First-principles data

wurtzite Al0.67Sc0.33N(0001) film sandwiched between two Pt(111) electrodes under short-circuit boundary conditions, thickness 8 cation planes, zigzag-ordered alloy, fcc Pt electrode strained to the film, abrupt single-domain model, top-interface electrode layer adjacent to the film made entirely of Ta, polarization oriented away from the top interface by PBEsol on r2SCAN+rVV10 geometries (remark: the same calculation in HSE06 missed its lab check; an electrode reconstructed) -> Φn (P pointing away from the interface) 0.59 eV, electron barrier Φe at the interface with positive bound polarization charge 1.94 eV, p-type SBH (polarization away from the interface) 2.33 eV, depth of the valence-band maximum below the electrode Fermi level (P toward the interface) 0.97 eV
gallium zinc oxide (amorphous, 5 Ga per 1 Zn), Ga atom (bonded to 4 O; 3.54 Å from the defect) at an O vacancy holding two H (charge 0; as two H on metals; the missing O was bonded to 3 Ga; nearest metals Ga at 1.7 Å, Ga at 1.9 Å, Ga at 2.3 Å, Ga at 3.3 Å and Ga at 3.4 Å) by LAK on r2SCAN geometries (remark: such values missed their lab check; a learned potential made the glass) -> ⁷¹Ga quadrupolar coupling constant C_Q 12.8 MHz
indium gallium oxide (amorphous, 1 In per 1 Ga), In atom (neighbours O at 2.09, 2.11, 2.25 and 2.35 Å; H at 1.73 Å; nearest metal In at 3.15 Å; 1.73 Å from the defect) at an O vacancy with one H 2.5 Å away (charge -1; as H on metal; the missing O was bonded to 3 In; the metals nearest to the vacant site are In at 1.6 Å, In at 1.9 Å, In at 2.2 Å, Ga at 3.2 Å and In at 3.5 Å) by HSE06 on r2SCAN geometries (remark: such values missed their lab check, which had only other elements; a learned potential made the glass; metals trap two of the electrons, and in HSE06 such forms are almost never as stable as charge +1) -> ¹¹⁵In quadrupole coupling C_Q (eQV_zz/h) -463 MHz, EFG asymmetry parameter η 0.59
amorphous phase of La2Si2O7, reaction Si-O + NH3 → Si-NH2 + H-O of one molecule with one Si-O bond, for cleavage of an individual 1.63 Å Si–O bond chosen for a low-lying transition state, target Si bearing 4 O, departing O shared by 1 Si and 2 La at 100° and 130° to that bond by transition-state theory on r2SCAN+rVV10 (remark: not checked against measurements; a learned potential made the glass; other bonds change too; the search is unsure in glasses with a metal; the highest of 3 saddles; rough, as the saddle's unstable mode wasn't resolved; includes a lasting rearrangement of the glass; no tunnelling or back reaction) -> log10(r/s⁻¹) for the per-bond rate r at 400 °C and an equilibrium gas pressure of 1 bar 1.6, log10(r/s⁻¹) for the per-bond rate r at 900 °C and an equilibrium gas pressure of 1 bar 3.2
reaction Al(C2H5)2(hfac)* → Al(C2H5)2* + hfac* on Al/Cu-terminated θ-CuAl2(101), hfac: hexafluoroacetylacetonate by harmonic transition-state theory on r2SCAN+rVV10//rev-vdW-DF2 (remark: the same calculation in rev-vdW-DF2 missed its lab check on barriers; the surface itself rearranges; the path may rise further; only an estimate, as no saddle converged) -> log10 kb (s⁻¹ per site, unit coverages) at 300 °C 8.3
cyclo-C(CH2CH3)CH2CH2CH2CH adsorbed on Rh(100) by rev-vdW-DF2 (remark: this method missed its lab check on binding energies) -> adsorption Gibbs free energy ΔG_ads(T, p) at T = 200 °C and p = 10 Pa, harmonic approximation -0.35 eV, adsorption Gibbs free energy ΔG_ads(T, p) at T = 300 °C and p = 10 Pa, harmonic approximation -0.06 eV, adsorption Gibbs free energy ΔG_ads(T, p) at T = 400 °C and p = 10 Pa, harmonic approximation 0.22 eV
pristine Al(111), ordered monolayer of the sulfonic acid C8H18O3S (R-SO3H → RSO3* + ½ H2, R = octyl), molecular coverage 4.15 nm⁻², 2 per periodic cell by rev-vdW-DF2 (remark: this kind of calculation missed its lab check; such changes were mostly too negative; a thicker slab binds a little more weakly) -> work function change upon coating -0.84 eV
beta-gallia [#12], Hf substitutional on Ga neighboring a Li substitutional on Ga, charge -1, on the Ga site with 6 O at 1.94 to 2.07 Å, atom: O with 1 Ga at 1.81 Å, 1 Hf at 1.94 Å and 1 Li at 2.13 Å, 1.9 Å from the defect by HSE06 ΔSCF on r2SCAN geometries (remark: such values missed their lab check) -> ΔEB(O 1s) relative to the same site in the perfect lattice -0.75 eV, O 1s XPS chemical shift vs. the mean of all oxygen sites in the defect-free crystal -0.98 eV
amorphous mixed oxide of indium, gallium and zinc in the atomic proportions 2:1:1, O atom (bonded to 1 In and 2 Ga; 2.65 Å from the defect) at interstitial H (charge -1; as a hydroxyl; nearest metals Zn at 2.6 Å, Ga at 2.7 Å, In at 2.7 Å, In at 2.7 Å and Zn at 3.1 Å) by r2SCAN meta-GGA (remark: such values missed their lab check; a learned potential made the glass; it may ionize in a larger cell; metals trap two of the electrons, and in HSE06 such forms are almost never as stable as charge +1) -> electric quadrupole coupling constant C_Q of the O-17 nucleus 5.79 MHz, EFG asymmetry parameter η 0.28
wurtzite aluminium nitride, C substitutional on N neighboring a Zn substitutional on Al, spin-1/2 defect with charge -1 in a roughly C_3v configuration by DD-PBE0 on HSE06 geometries -> spin population summed over all Al atoms 0.05 electrons, spin population summed over all C atoms 0.59 electrons, spin population summed over all N atoms 0.24 electrons, spin population summed over all Zn atoms 0.11 electrons
dissociation of Mo(NH2)(PF3)4* into Mo(NH2)(PF3)3* and PF3* on Mo/N-terminated β-Mo2N(001) by harmonic transition-state theory on RPBE//rev-vdW-DF2 (remark: only an estimate, as no saddle converged) -> log10(k1/s⁻¹), forward step, T = 200 °C 13.0, log10(k1/s⁻¹), forward step, T = 300 °C 13.1, log10(k1/s⁻¹), forward step, T = 400 °C 13.1, log10 kb (s⁻¹ per site, unit coverages) at 300 °C 1.3
bare Ru(0001) surface, band of the W-C stretch of C bonded to O, Ru and W (mixed with the skeletal bend at C bonded to O and W; skeletal bend at W bonded to four C and four Ru; 2 modes per cell) at the reacting site after the step W(CO)5* → W(CO)4* + CO* (earlier: W(CO)6 dissociates at its bond to CO), cell area 1.0 nm² by DFT (PBEsol) (remark: not checked against measurements; the product may have lower forms) -> infrared intensity per cell for polarization perpendicular to the surface 8.4 km/mol
isolated Ir adatom on Au(111) under 1.5% biaxial compressive strain by transition-state theory on r2SCAN+rVV10 (remark: not checked against measurements; functionals disagree on its spin; the prefactor is assumed, and may be tenfold off) -> rate per path of the adatom exchange mechanism with a surface-layer atom at 25 °C 37 s⁻¹, rate per path of the adatom exchange mechanism with a surface-layer atom at 100 °C 5300 s⁻¹, rate per path of the adatom exchange mechanism with a surface-layer atom at 250 °C 1.6e+06 s⁻¹, rate per path of the adatom exchange mechanism with a surface-layer atom at 400 °C 3.6e+07 s⁻¹
anatase TiO2 [I41/amd], N on O's site, net spin 0 μB at charge +5 and 1 μB at charge +4 by DD-r2SCAN + one-dimensional multiphonon theory with HSE06 coupling (remark: it has rearranged away from the named sites; one charge is never the lowest (negative U); from an extrapolated curve; other routes probably dominate; such values missed their lab check badly, and real capture can be far faster) -> direct multiphonon electron capture cross-section at room temperature, charge state +5 9.4e-15 cm²
(0001) face of alpha-quartz SiO2 bearing 9.7 geminal silanols per square nanometer, etch step (*O)2SiF2 + HCl(g) + H2O(g) → (*O)SiClF2 + *OH + H2O(g) (HCl breaking the Si-O back bond, with H2O as the proton's relay), 1.44 nm² surface cell by transition-state theory on HSE06-D3(BJ)//r2SCAN+rVV10 with a CCSD(T) cluster correction (remark: r2SCAN+rVV10 missed its lab check on barriers; a higher saddle may lie on the way; a proton is already shared or passed in the adsorbed state; the saddle covers only a later part of the step; this method's largest rise lies between other states) -> log base 10 of the per-second reaction rate constant of the adsorbed species at 25 °C -18.2, log base 10 of the per-second reaction rate constant of the adsorbed species at 250 °C -5.2, log base 10 of the per-second reaction rate constant of the adsorbed species at 600 °C 1.8
amorphous In-Zn oxide (In:Zn = 5:1), O atom (neighbours Zn at 1.99 Å (which has 4 O), In at 2.09 Å (6 O), In at 2.18 Å (5 O), In at 2.41 Å (6 O); 2.6 Å from the defect) at interstitial H (charge -1; as H on metal; nearest metals In at 1.9 Å, In at 2.0 Å, In at 2.9 Å, In at 3.1 Å and In at 3.3 Å) by r2SCAN meta-GGA (remark: such values missed their lab check; a learned potential made the glass; usually not the lowest form at this charge; includes a lasting rearrangement of the glass) -> electric quadrupole coupling constant C_Q of the O-17 nucleus -4.35 MHz, EFG asymmetry parameter η 0.68
hydroxylated alpha-phase Al2O3 (0001) with 15.3 × 10¹⁴ bridging OH groups per cm², C atom (in C4H12N2Sb; bonded to 3 H and N; one of 4 alike) of the adsorbed product of the step O-H* + Sb(NMe2)3 → O-Sb(NMe2)2* + HNMe2, adsorbed at a surface density of 0.73 × 10¹⁴ per cm² by HSE06 ΔSCF on r2SCAN+rVV10 geometries (remark: its lab check passed, but had no case like this; the product may have lower forms; less sure, as electrons probably drifted into a level that the hole pulls down) -> C 1s binding energy (referenced to the vacuum level of the adsorbate-free surface, calibrated to one measured line) 290.13 eV
single-layer MoS2 nanosheet, one impact of a neutral 5 eV O atom, θ = 0°, impact point 0.1 Å from the topmost Mo, trajectory 1.77 Å and 1.80 Å from two uppermost S atoms, T = 0 K, depth measured downward from the host's top atom, negative above it by r2SCAN molecular dynamics (remark: one trajectory, not a mean) -> instantaneous penetration depth of the projectile at 73.6 fs -0.53 angstrom, instantaneous penetration depth of the projectile at 94.7 fs -0.80 angstrom, instantaneous penetration depth of the projectile at 220 fs -1.56 angstrom, instantaneous penetration depth of the projectile at 303 fs -1.16 angstrom, instantaneous penetration depth of the projectile at 410.3 fs -1.98 angstrom, instantaneous penetration depth of the projectile at 564.8 fs -1.73 angstrom
gallium zinc oxide (amorphous, 1 Ga per 1 Zn), O atom (bonded to 2 Ga and 1 Zn; 2.59 Å from the defect) at interstitial H (charge -1; as H on metal; nearest metals Zn at 1.6 Å, Zn at 1.6 Å, Ga at 2.7 Å, Ga at 3.0 Å and Ga at 3.4 Å) by HSE06 on r2SCAN geometries (remark: such values missed their lab check; a learned potential made the glass; usually not the lowest form at this charge; includes a lasting rearrangement of the glass) -> electric quadrupole coupling constant C_Q of the O-17 nucleus 6.12 MHz
amorphous mixed oxide of indium, gallium and zinc in the atomic proportions 2:1:2, O atom (bonded to 1 In, 1 Ga and 1 Zn; 3.66 Å from the defect) at interstitial H (charge +1; as a hydroxyl; nearest metals Zn at 2.4 Å, Zn at 2.4 Å, In at 2.5 Å, In at 2.6 Å and Ga at 2.7 Å) by LAK on r2SCAN geometries (remark: such values missed their lab check; a learned potential made the glass) -> electric quadrupole coupling constant C_Q of the O-17 nucleus 4.49 MHz
the reaction Ni(iPr-amd)2* → Ni(CH3CH(CH2)NC(CH3)NCH(CH3)CH3)(iPr-amd)* + H* on Ni/Si-terminated NiSi(010) (axes b < a < c), iPr-amd: N,N'-diisopropylacetamidinate by rev-vdW-DF2 (remark: the surface itself rearranges) -> r(C···H) of the scissile bond in the transition structure 1.64 angstrom, imaginary frequency of the transition state (magnitude, rigid slab) 848 cm-1, net adsorbate charge at the transition state from Bader analysis -1.47 e, ΔE_ZPE‡ for the forward reaction -0.16 eV
CH3I adsorbed on Sc/Si-terminated ScSi(010) (axes c < a < b) by optB88-vdW//rev-vdW-DF2 (remark: the same calculation in rev-vdW-DF2 missed its lab check) -> binding energy to the surface (negative if bound) -0.96 eV, formation energy E_f with respect to gaseous CH4, HI and H2 -0.33 eV
the reaction SiH2I2* → SiH2I* + I* on Ru/Si-terminated CsCl-type RuSi(110) precovered with 12.3 F per nm², 0.97 nm² cell by harmonic transition-state theory on optB88-vdW//rev-vdW-DF2 (remark: the same calculation in rev-vdW-DF2 missed its lab check on clean surfaces' barriers; the surface itself rearranges; the layer rearranges into a lower form than its reference; an adsorbed state may be short-lived; it may split as it lands; the layer has a lower arrangement that the search missed; counts from the reactant's rearranged layer; the top may be too high, as its layer is in a higher form than the reactant's; may include a further rebuilding of the surface; only an estimate, as no saddle converged; further bonds break past the saddle) -> log10(k1/s⁻¹), forward step, T = 200 °C -5.0, log10(k1/s⁻¹), forward step, T = 300 °C -2.1, log10(k1/s⁻¹), forward step, T = 400 °C -0.1
Cl(ads) on the (Si,Ti)-terminated (0001) face of Ti5Si3, Cl coverage 2.1 atoms/nm², lowest-energy site by r2SCAN+rVV10 on rescaled rev-vdW-DF2 geometries (remark: the same calculation in rev-vdW-DF2 missed its lab check on pure metals; the slab may have a lower magnetic state) -> Cl adsorption energy, reference gaseous HCl minus one-half H2, negative = exothermic -2.93 eV